Calculated properties

We ran HSE on Bi17W3O33 (No. 1) and found that its magnitude of the largest W magnetic moment within atomic spheres is 0.33 Bohr magnetons. We ran r2SCAN+rVV10 on Rb2PtTeS (Imm2) and found that its first-neighbor distance r(Pt–S) is 2.42 angstrom, its first-neighbor distance r(Pt–Te) is 2.61 angstrom and its first-neighbor distance r(Rb–S) is 3.38 angstrom. We ran r²SCAN on Ca3PtZn (No. 14) and found that its DOS at the Fermi level (SOC included) is 0.61 per eV per atom and its E_coh with spin-orbit coupling is 3.10 eV/atom. When Mn2TeSe2 (No. 71) is calculated with r²SCAN, the volume is 23.6 Å³ per atom.